Crystal & Space group & Method & Energy of mixing from Ta3Mo5 and Ta3Nb5 in the Im-3m structure [meV/atom] & Poisson's ratio (Hill average) & Longitudinal speed of sound in a polycrystal [km/s] & Transverse speed of sound in a polycrystal [km/s] & Elastic Debye temperature [K] \\
\hline
Ta3NbMo4 & Im-3m & PET-OMat-S (machine-learned potential) & -41.24 & 0.378 & 4.866 & 2.155 & 282.3 \\